Computed values

1. Bi2Ca2O2Sr3 (#115): DFT-PBEsol (remark: doubtful: the cell and its end members may not have kept one structure) excess enthalpy over a mechanical mixture of P4/mmm Sr5Bi2O2 and P4/mmm Ca5Bi2O2 30.55 meV per atom